Simulation summary

hexagonal MgSc₂C₂ [P6̄m2] by r²SCAN → E_f -0.02 eV/atom
rhombohedral Co₄GeSi₃ [R3] by GGA-PBEsol (remark: doubtful: it includes the strain energy of another functional's geometry) → E_f -0.57 eV/atom